DFT results

Formula & Space group & System & Functional & Result \\
\hline
Hf2NbN2 & R-3m & - & PBEsol+DMFT & largest paramagnetic-state d-shell local moment at long times 0.069 Bohr magnetons; max. d-shell μ$_{inst}$ 1.605 Bohr magnetons; QP mass enhancement 1.036 \\
TiMo$_{3}$S$_{6}$Te$_{2}$ & P3m1 & +3% biaxial strain in the (0001) plane, other dimensions held & r²SCAN+D3(BJ) & ⟨d$_{NN}$⟩ 2.494 Å; min. S–1NN distance 2.438 Å; distance from sulfur to the furthest atom in its first coordination sphere 2.462 Å \\